DFT results

## hexagonal Bi2ReZr6 [#189]
DFT (PBEsol) results
logarithmic average phonon frequency ω_log with spin-orbit coupling: 9.7 meV
λ_L (clean limit, with SOC): 108 nm
clean-limit coherence length with SOC: 33 nm
superconducting gap anisotropy on the Fermi surface including spin-orbit coupling: 33 %
λ⟨ω²⟩ with SOC: 142 meV²

## monoclinic GaO6V2 [#8]
r²SCAN+U results
remark: the magnetic order is undecided
net spin moment: 0.11 μ_B/atom

## Mg2HgZn2Se5 [C2], temperature: 300, grain: 20, mass of: Hg, mass: 65.4
Boltzmann equation in r²SCAN, with Hg's mass set to 65.4 results
relative coherence contribution to the lattice thermal conductivity at 300 K (BTE, r2SCAN, one element's mass changed): 2.67 %
four-phonon contribution to the total scattering rate of heat-carrying phonons at 300 K with one element's mass modified (BTE, r2SCAN): 23.0 %
Λ_50 at 300 K (phonon BTE, r2SCAN, mass of one element changed): 118.9 nm
BTE-calculated LTC along the a axis at 300 K using r2SCAN with one element assigned a different mass: 4.61 W/m·K
b-axis lattice thermal conductivity at 300 K (BTE, r2SCAN) with the atomic mass of one element changed: 4.04 W/m·K
lattice thermal conductivity along the c axis at 300 K (BTE, r2SCAN, one element's mass modified): 4.32 W/m·K

## orthorhombic NScTi2 [#65]
r²SCAN+rVV10 results
mass density: 4.28 g/cm³
E_hull (compound itself excluded from the hull): 80 meV atom⁻¹
cohesive energy: 5.77 eV per atom
density of states at the Fermi level: 0.87 per eV per atom